When a Mo atom (in Cl2MoO2; bonded to 2 O and 2 Cl, and to 2 O of the surface) of reacted MoO2Cl2 (split into Cl2MoO (on O) and O (on Si)) on Si(111), with one OH on each top Si atom (coverage 0.87 per nm²) is calculated with PBEsol ΔSCF on r2SCAN+rVV10 geometries (remark: its lab check passed, but had no case like this; an idealized termination; its calibration, in a metal, may not carry over; other products may be lower; less sure, as electrons probably drifted into a level that the hole pulls down; less sure for a transition metal in a compound), the core-level Mo 3d5/2 binding energy (from the vacuum level of the adsorbate-free surface, calibrated to one measured line) is 234.21 eV.